With rVV10, we obtain for Hf₃PtSe₈ in No. 164 a density of states within about 0.4 eV of the Fermi level of 0.144 states/eV per atom.

With PBEsol, we obtain for a neutral cobalt vacancy defect (Vac_Co) (site 2 of 2) in Co₆IrNi in No. 187 (24-atom supercell) a density of states within about 0.4 eV of the Fermi level of 1.167 states/eV per atom, a spin polarisation near the Fermi level of -26.64 %, a net spin moment of the cell of 30.28 μB and a largest spin moment on one atom of 1.659 μB.

Calculations on a sulfur-on-carbon substitution (S_C) in CNi₃ in No. 167 (1-in-8 replacement) with N12 yield a density of states within about 0.4 eV of the Fermi level of 0.576 states/eV per atom.

Calculations on a neutral Al vacancy (11-fold site) in Ir3Al4 in R-3m (28-atom cell) with rev-vdW-DF2 yield a density of states within about 0.4 eV of the Fermi level of 0.411 states/eV per atom.